Calculated properties

When mullite-type Bi₂Fe₄O₉ is calculated with BEEF-vdW, the theoretical band gap is 0.91 eV. Experimentally, it has a band gap of 2.1 eV (approximate value).